DFT results

monoclinic CsGeBr2Cl (Cm, #8)
functional: r2SCAN meta-GGA
mean electron effective mass: 0.25 electron masses

orthorhombic Ge3Si (Pmn2_1, #31)
functional: DFT (PBE)
remark: doubtful: it includes the strain energy of another functional's geometry
formation energy: 0.03 eV per atom

zinc-blende AlAs (F-43m), (110) surface, 8.1 Å film
functional: DFT (PBE)
mean distance to the nearest neighbour: 2.457 Å
distance between the film's outermost nuclei: 6.566 Å
shortest distance between two atoms: 2.446 Å

m-HfO2(010), 10.4 Å film
functional: DFT (PBE)
surface energy: 2.39 J/m²

antifluorite K2Te, Sb substituting for Te (SbTe), 1 in 8
functional: HSE06 hybrid DFT
calculated widest gap near the Fermi level: 1.009 eV
calculated gap between filled and empty levels: 0.946 eV
largest spin moment on one atom: 0.320 μB

W2Ni3Si (P63/mmc), Nb substituting for W, 25% Nb
functional: LAK
density of states within about 0.4 eV of the Fermi level: 0.952 states/eV per atom

MnPtS4 (P2/m), sheet, 1 layer
functional: HSE06 hybrid DFT
net magnetic moment: 0.50 μB per atom

ScTaH2 (Pmmm), under -0.75% of biaxial strain in the (001) plane ({001} on the underlying tetragonal axes)
functional: DFT (PBE)
density of states within about 0.4 eV of the Fermi level: 0.380 states/eV per atom

trigonal Hg2SSe (P3m1, #156), Cd substituting for Hg (CdHg) (site 3 of 6), 1 in 18
functional: DFT (PBE)
calculated gap between filled and empty levels: 0.000 eV

orthorhombic Ti2HfCN2 (Imm2, #44)
functional: DFT-LDA
remark: doubtful: it includes the strain energy of another functional's geometry
formation energy: -1.76 eV per atom

monoclinic Li9Al4 intermetallic (C2/m, #12), (001) surface, 10.3 Å film
functional: r²SCAN+D3(BJ)
remark: doubtful: it includes the strain energy of another functional's geometry
surface energy: 0.87 J/m²

1T-HfSe2 (P-3m1), sheet, 4 layers
functional: DFT (PBE)
ionization potential: 5.45 eV